DFT results

With PBEsol, we obtain for Ta2Sr3Ba3N6 (#6) (remark: doubtful: the cell and its end members may not have kept one structure) an alloy formation enthalpy from the Cmcm parent compounds Sr3TaN3 and Ba3TaN3 of 17.48 meV/atom.